Calculated properties

Compound, Space group, Method, Volume-specific absorption cross-section σ_abs/V of a small sphere in H₂O (400–700 nm) [μm²/μm³], Volume-specific absorption cross-section σ_abs/V of a small sphere in H₂O (700–1350 nm) [μm²/μm³]
SrYPdSe3, Cmcm, r2SCAN, 5.3, 8.9
PdY6Si2, P-62m, r2SCAN, 17, 7.3